Calculated properties

tetragonal Re₈RuAl₂Si₃ (P4/mmm), spin-restricted by DFT-r2SCAN => calculated bandgap 0.00 eV
hexagonal CsTaNF₃ (P-62m) by DFT-HSE06 => calculated bandgap 2.78 eV
tetragonal Li₂CdZnP₂ (P-4m2) by DFT-HSE06 => calculated bandgap 1.88 eV
monoclinic GeBr·H₂O (Cm) by DFT-HSE06 => calculated bandgap 0.72 eV
tetragonal Be(NH₂)₂ (I-42d) by optB86b-vdW => calculated bandgap 3.59 eV
monoclinic Sc₂(CN₂)₃ (C2/m) by r2SCAN+rVV10 => calculated bandgap 3.25 eV
CdAs2 (Pna21) by G0W0 with spin-orbit coupling => calculated bandgap 1.65 eV; vs observed: CdAs2 (I4122): band gap = 1.0 eV (298 K)
orthorhombic HAsO₂ (Pca2₁) by DFT-HSE06 => calculated bandgap 4.94 eV
monoclinic Na₃Sc₇S₁₂ (C2/m) by DFT-HSE06 => calculated bandgap 2.33 eV
hexagonal ZrNbP (P-62m) by DFT-r2SCAN => calculated bandgap 0.00 eV
SrSn2Br2F4 (I4/mmm) by DFT-HSE06 => calculated bandgap 2.98 eV
orthorhombic Ga₇As₅Se₂I₂ (Imm2) by DFT-HSE06 => calculated bandgap 1.61 eV
tetragonal MnPt₅As (P4/mmm) by DFT-r2SCAN => calculated bandgap 0.00 eV
tetragonal SrTlInGa₂ (I-4m2) by DFT-r2SCAN => calculated bandgap 0.00 eV
cubic Be₅Zn (F-43m) by DFT-r2SCAN => calculated bandgap 0.00 eV
monoclinic ZrNbI₄ (Cm) by PBE+D3 => calculated bandgap 0.00 eV